Calculated properties

Ni2NaTeO6 (Ama2) by r²SCAN+rVV10 => highest magnetic moment on any atom 1.62 μB, saturation magnetization 0.00 T, energetic preference for ferromagnetism over the lowest-lying alternative ordering -4 meV per magnetic atom
VO2H (Pna21) by r²SCAN+rVV10 => highest magnetic moment on any atom 1.52 μB, saturation magnetization 0.72 T, magnitude of the spin polarisation of the Fermi-level density of states 100 %, energetic preference for ferromagnetism over the lowest-lying alternative ordering 23 meV per magnetic atom
CrW5P2 (P-4m2) by r²SCAN => highest magnetic moment on any atom 1.51 μB, saturation magnetization 0.00 T, magnitude of the spin polarisation of the Fermi-level density of states 0.0 %, energetic preference for ferromagnetism over the lowest-lying alternative ordering -17 meV per magnetic atom
Fe2MnCaO6 (Amm2) by r²SCAN+U (remark: the magnetic order is undecided) => highest magnetic moment on any atom 3.98 μB, saturation magnetization 0.00 T, energetic preference for ferromagnetism over the lowest-lying alternative ordering -20.4 meV per magnetic atom
NaNiFeF6 (R3) by r²SCAN+U => highest magnetic moment on any atom 4.07 μB, saturation magnetization 0.31 T, energetic preference for ferromagnetism over the lowest-lying alternative ordering -85 meV per magnetic atom
MnOF (P41212) by r²SCAN+rVV10 => highest magnetic moment on any atom 3.26 μB, saturation magnetization 0.00 T, energetic preference for ferromagnetism over the lowest-lying alternative ordering -4 meV per magnetic atom
Mn4OSe3 (R3m) by r²SCAN => highest magnetic moment on any atom 3.88 μB, saturation magnetization 0.64 T, energetic preference for ferromagnetism over the lowest-lying alternative ordering -352 meV per magnetic atom
VNbO4 (I-4) by r²SCAN+rVV10 => highest magnetic moment on any atom 1.47 μB, saturation magnetization 0.35 T, energetic preference for ferromagnetism over the lowest-lying alternative ordering 4 meV per magnetic atom
Fe2MnB (Pnma) by r²SCAN => highest magnetic moment on any atom 3.05 μB, saturation magnetization 2.20 T, magnitude of the spin polarisation of the Fermi-level density of states 27 %, energetic preference for ferromagnetism over the lowest-lying alternative ordering 125 meV per magnetic atom
AlMo2Ti (Fm-3m) by r²SCAN => highest magnetic moment on any atom 0.26 μB, saturation magnetization 0.18 T, magnitude of the spin polarisation of the Fermi-level density of states 12 %, energetic preference for ferromagnetism over the lowest-lying alternative ordering 1 meV per magnetic atom
zincblende CoSe by r²SCAN+rVV10 => highest magnetic moment on any atom 2.21 μB, saturation magnetization 0.00 T, energetic preference for ferromagnetism over the lowest-lying alternative ordering -204 meV per magnetic atom
MnAgCs2Cl5 (Pmn21) by r²SCAN => highest magnetic moment on any atom 4.29 μB, saturation magnetization 0.00 T, energetic preference for ferromagnetism over the lowest-lying alternative ordering -3 meV per magnetic atom
MoCrMnO6 (P42nm) by r²SCAN+U => highest magnetic moment on any atom 2.84 μB, saturation magnetization 0.89 T, energetic preference for ferromagnetism over the lowest-lying alternative ordering 25 meV per magnetic atom
L10 IrMn (P4/mmm) by r²SCAN => highest magnetic moment on any atom 3.42 μB, saturation magnetization 0.00 T, magnitude of the spin polarisation of the Fermi-level density of states 0.0 %, energetic preference for ferromagnetism over the lowest-lying alternative ordering -185 meV per magnetic atom
CrNiF6 (Fm-3m) by r²SCAN+U => highest magnetic moment on any atom 1.75 μB, saturation magnetization 0.42 T, energetic preference for ferromagnetism over the lowest-lying alternative ordering 11 meV per magnetic atom
Zr2Mn7S11 (C2/m) by r²SCAN+rVV10 (remark: the magnetic order is undecided) => highest magnetic moment on any atom 4.29 μB, saturation magnetization 0.15 T, energetic preference for ferromagnetism over the lowest-lying alternative ordering -90 meV per magnetic atom